GGA-PBEsol run on marcasite-type RuAs2, (010) slab, thickness t = 12.3 Å finished: E_vac − E_CBM = 4.79 eV
GGA-PBE run on GaAlNP [P3m1], (11-20) surface, 3.5 Å film finished: E_vac − E_CBM = 3.14 eV
GGA-PBE run on Cd2PI [P3m1], (11-20) slab, thickness t = 6.5 Å finished: E_vac − E_CBM = 3.75 eV
LDA run on BiSbS3 [P21/m], atomically thin sheet, 2-layer-thick film finished: E_vac − E_CBM = 5.30 eV
GGA-PBEsol run on ordered In0.2Ga0.8Sb [R3m], (11-20) slab, thickness t = 4.4 Å finished: E_vac − E_CBM = 3.89 eV
SCAN run on 3R-MoSe2, atomically thin sheet, number of layers: 1 finished: E_vac − E_CBM = 4.03 eV
GGA-PBEsol run on rutile HfO2, (001) slab, thickness t = 8.0 Å finished: E_vac − E_CBM = 2.04 eV; vs measured: HfO2 (phase not stated): electron affinity 2.7 eV
GGA-PBE run on KCNS [Pbcm], (010) slab, thickness t = 6.6 Å finished: E_vac − E_CBM = 1.75 eV
GGA-PBE run on Si3CGe2 [P3m1], (11-20) surface, 3.6 Å film finished: E_vac − E_CBM = 4.25 eV
PBEsol+D3 run on Bi3SbS2TeSe3 [Cm], atomically thin sheet, 2-layer-thick film (remark: doubtful) finished: E_vac − E_CBM = 5.43 eV
GGA-PBE run on Sb2SeTe2 [Cm], (010) slab, thickness t = 4.2 Å finished: E_vac − E_CBM = 3.51 eV
RPBE run on KO4Cl, thin film exposing the (001) face, about 7 Å thick, with sulfur in place of the outermost oxygen finished: E_vac − E_CBM = 3.81 eV
GGA-PBEsol run on alpha-Sn, (110) slab, film thickness: 11.6 Å, termination: H finished: E_vac − E_CBM = 4.10 eV
r2SCAN+rVV10 run on rutile GeO2, (110) slab, thickness t = 15.6 Å finished: E_vac − E_CBM = 6.03 eV
HSE run on Al2CS [R3m], (11-20) slab, thickness t = 5.2 Å (remark: doubtful: the step to a band edge, which was taken from another method's bands, may not hold here) finished: E_vac − E_CBM = 4.13 eV
rev-vdW-DF2 run on ordered InSe0.5S0.5 [R3m], atomically thin sheet, number of layers: 1 (remark: doubtful) finished: E_vac − E_CBM = 4.80 eV
HSE06@PBE run on rocksalt LiCl [Fm-3m], (001) slab, thickness t = 12.8 Å finished: E_vac − E_CBM = 0.91 eV
PBE0@PBE run on GaP [R-3m], (0001) slab, thickness t = 6.4 Å finished: E_vac − E_CBM = 2.40 eV; vs measured: GaP (F-43m): electron affinity 3.75 eV
r²SCAN run on Hf3As2S3 [P-62m], (10-10) surface, 6.2 Å film finished: E_vac − E_CBM = 3.43 eV
GGA-PBE run on CdIn2Se4 [I-42m], (101) surface, 10.6 Å film finished: E_vac − E_CBM = 4.74 eV
LDA run on ordered Cd0.5Mg0.5S0.5Se0.5 [R3m], (11-20) slab, thickness t = 4.2 Å finished: E_vac − E_CBM = 3.79 eV
HSE run on Bi2Te3 [R-3m], atomically thin sheet, 2-layer-thick film finished: E_vac − E_CBM = 4.35 eV; vs measured: Bi2Te3 (R-3m): electron affinity 5.2 eV
LDA run on PbSnS2 [Pmc21], (110) slab, thickness t = 14.8 Å finished: E_vac − E_CBM = 3.90 eV
r²SCAN run on GeBi2Te4 [R-3m], sheet, 1 layer finished: E_vac − E_CBM = 4.14 eV
PBE+D3 run on In3AlGa2S6, atomically thin sheet (remark: doubtful) finished: E_vac − E_CBM = 4.42 eV
PBE+D3(BJ) run on MgSn3O4 [Pmm2], atomically thin sheet, number of layers: 1 (remark: doubtful) finished: E_vac − E_CBM = 2.69 eV
GGA-PBEsol run on YSc4N5 [I4/m], (001) slab, thickness t = 9.1 Å finished: E_vac − E_CBM = 3.37 eV
LDA run on MgSnI6, atomically thin sheet finished: E_vac − E_CBM = 5.66 eV
HSE06@PBE run on ordered In0.5Al0.5N [P3m1], (11-20) slab, thickness t = 9.9 Å finished: E_vac − E_CBM = 4.00 eV
GGA-PBEsol run on H2Cd2O2BrCl [P3m1], (11-20) slab, thickness t = 9.2 Å finished: E_vac − E_CBM = 4.21 eV
HSE06@PBE run on wurtzite SnC, (11-20) slab, film thickness: 7.1 Å, termination: H finished: E_vac − E_CBM = 1.75 eV
GGA-PBEsol run on ordered CdS0.5Se0.5 [P3m1], (11-20) slab, thickness t = 8.6 Å finished: E_vac − E_CBM = 4.26 eV